Computed values

compound  symmetry  case  functional  remark  result
α-cristobalite SiO2(101) slab bearing 4.9 single silanols (≡Si-OH) per square nanometer of surface  -  band of the O-H stretch of hydrogen-bonded OH bonded to Si (the higher in wavenumber of 2 such; one mode per cell) at the reacting site after the step O-H* + SiMe2(NMe2)2 → O-SiMe2(NMe2)* + HNMe2, slab model with a cell area of 1.6 nm²  r2SCAN+rVV10  such values missed their lab check in r2SCAN+rVV10; the product may have lower forms  vibrational frequency in the harmonic approximation 3554 cm-1; vibrational wavenumber in the harmonic approximation with hydrogen exchanged for deuterium 2590 cm-1
monoclinic hafnium oxide  P2_1/c  cobalt at an interstitial site (Co(i))  r2SCAN with HSE06 band edges  a lower state may be missing  zero-phonon transition energy for hole capture by the q = +1 defect 3.00 eV; relaxation energy for hole capture in charge state +1 1.15 eV; mean energy of the phonons coupled to hole capture by a centre of charge +1 62 meV; Huang–Rhys factor (lower bound) for hole capture in the +1 charge state 18.6; classical NMP hole-capture barrier (initial charge state +1) 0.74 eV; PL band width W(300 K) for hole capture by the +1 state 0.69 eV